Simulation summary

Formula  Symmetry  Case  Functional  Result
CaIr2GaSi  -  (100)-oriented film, ≈8-Å-thick layer, indices in the ordered crystal's lattice basis  hybrid DFT (HSE06)  calculated E_gap 0.0 eV
YSi2TaO8  I-4m2  -  MACE-MPA-0 (machine-learned potential)  V/N 11 Å^3/atom